| compound | symmetry | method | imaginary dielectric function ε2 (interband only) at 3 eV | imaginary dielectric function ε2 (interband only) at 5 eV |
|---|---|---|---|---|
| TiVN | P2_1/c | r²SCAN | 17 | 8.1 |